DFT results

We ran DFT (r2SCAN) on AgAl$_{11}$O$_{17}$ [Cmcm] and found that its mean Bader basin volume (Ag) is 24.7 Å³, its mean Bader basin volume (Al) is 3.3 Å³ and its mean Bader basin volume (O) is 14.1 Å³.
We ran DFT (r2SCAN) on SrCo$_{3}$Ge$_{2}$ [P6$_{3}$/mmc] and found that its mean Bader basin volume (Sr) is 19.4 Å³, its mean Bader basin volume (Co) is 13.1 Å³ and its mean Bader basin volume (Ge) is 21.6 Å³.
When BaAg$_{2}$In$_{4}$ [Cmmm] is calculated with DFT (r2SCAN), the mean Bader basin volume (Ba) is 28.8 Å³, the mean Bader basin volume (Ag) is 26.2 Å³ and the mean Bader basin volume (In) is 26.2 Å³.
When Tl$_{3}$PbCl$_{5}$ [P4$_{1}$] is calculated with r2SCAN+rVV10, the mean Bader basin volume (Tl) is 29.5 Å³, the mean Bader basin volume (Pb) is 23.0 Å³ and the mean Bader basin volume (Cl) is 29.0 Å³.